Computed values

Al2SbAs (P-4m2, no. 115) / PBE (remark: doubtful: it includes the strain energy of another functional's geometry) / AlAs–AlSb mixing energy (F-43m endmembers as reference): 33.88 meV per atom